MgZn<sub>2</sub>Be<sub>3</sub>As<sub>3</sub>H<sub>3</sub> (R3) by DFT-LDA (remark: doubtful: it includes the strain energy of another functional's geometry) -> alloy formation enthalpy from the P3m1 parent compounds MgBeAsH and ZnBeAsH 5.402 meV atom⁻¹